Computed values

DFT (PBEsol) run on gallium(II) sulfide, ultrathin sheet, +1.5% in-plane uniaxial strain perpendicular to the shortest lattice vector, other dimensions fixed finished: electron affinity = 3.83 eV
SCAN run on copper(I) iodide, ultrathin sheet finished: electron affinity = 2.45 eV